First-principles data

## triclinic Cs2Au2ZrS3Se (#1)
DFT-PBEsol results
enthalpy of formation: -1.00 eV per atom

## Mn2Mo (I4/mmm)
r2SCAN+rVV10 results
remark: doubtful
enthalpy of formation: 0.14 eV per atom